{"formula": "Si(100)-(2×1), with one H on each dimer atom", "case": "etch step H(g) → H (on the site's neighbour Si), with none of the surface's bonds parted (the first reaction of H• near the Si-Si back bond of (*O)(*Si)(*SiH)SiH; O inserted in one of its back bonds), 1.18 nm² cell", "xc": "RPBE//r²SCAN+rVV10", "remark": "not checked against measurements", "energy of reaction (infinitely separated reactants to product) [eV]": -0.81}
{"formula": "gas-phase dissociative ionization e⁻ + Ti(vinyl)Cl3 → TiCl3⁺ + C2H3 + 2 e⁻", "xc": "CCSD(T)//ωB97X-D3(BJ)", "remark": "not checked against measurements; some of this molecule's thresholds have a large triples correction", "thermochemical threshold at 0 K [eV]": 11.58}
{"formula": "amorphous phase of In-Ga-Zn-O with 4:1:1 cation stoichiometry", "case": "O atom (bonded to 4 In; 3.41 Å from the defect) at an O vacancy (charge +2; the missing O was bonded to 4 In; nearest metals In at 2.3 Å, In at 2.3 Å, In at 2.5 Å, In at 2.6 Å and Ga at 3.7 Å)", "xc": "HSE06 on r²SCAN geometries", "remark": "such values missed their lab check; a learned potential made the glass", "¹⁷O quadrupolar coupling constant C_Q [MHz]": -2.69}
{"formula": "interstitial O in amorphous InGaZnO4 (cooled at 3 K/ps)", "case": "at a site where it rests at charge 0 as a peroxide ion, with O bonded to Ga at 2.06 Å, In at 2.37 Å, In at 2.44 Å, and O bonded to Ga at 1.86 Å, In at 2.44 Å, Fermi level at the conduction band minimum, against ½O2", "xc": "r2SCAN", "remark": "a learned potential made the glass; not checked against measurements, and a related check on crystals missed; one site in one model", "formation energy in charge state -2 [eV]": -0.80}
{"formula": "gaseous ZrCl3⁻", "case": "singlet, anion of: zirconium trichloride", "xc": "ωB97X-D3(BJ)", "remark": "a ground state's spin is unsure", "Hirshfeld charge on Zr [e]": 0.01, "charge on each chlorine atom by Hirshfeld partitioning [e]": -0.34}
{"formula": "Ga-doped wurtzite Al0.67Sc0.33N with Ga on 8.33% of cation sites", "case": "(0001) film at +3% biaxial strain, one quasi-random Al28Sc16Ga4N48 cell, single domain", "xc": "LDA", "remark": "not checked against measurements", "stiffness coefficient C11 [GPa]": 289, "stiffness coefficient C12 [GPa]": 148, "stiffness coefficient C13 [GPa]": 138, "stiffness coefficient C33 [GPa]": 123, "stiffness coefficient C44 [GPa]": 123}
{"formula": "a-TiO2 (4.1 OH/nm²)", "case": "reaction C3H9OSi* + H2O → C3H10OSi + OH* at a full inhibitor layer of (dimethylamino)trimethylsilane (bound by SiMe3(NMe2) + H* → SiC3H9* + C2H7N; 3.4 per nm²), 1.46 nm² cell, gas at 10 Pa", "xc": "transition-state theory on optB88-vdW//r²SCAN+rVV10", "remark": "r2SCAN+rVV10 missed its lab check on layers' densities and losses; one patch of a glass that a learned potential made", "activation energy of the reaction from the adsorbed state, from the local Arrhenius slope at 250 °C [eV]": 0.67, "log10 of the forward rate constant from the adsorbed state (s⁻¹) at 250 °C": 4.9, "common logarithm of the rate coefficient for the reverse process (per second) at 250 °C": 12.6, "log10 of the reactive sticking probability at 250 °C": -7.0}
{"formula": "gaseous GaCl(OH)2", "case": "name: chlorodihydroxogallium", "xc": "r²SCAN-D4//ωB97X-D3(BJ)", "remark": "not checked against measurements", "vertical ionisation energy (VIE) [eV]": 11.05, "adiabatic ionisation energy [eV]": 10.90, "adiabatic electron affinity (AEA) [eV]": 1.16, "vertical detachment energy of the anion [eV]": 2.54}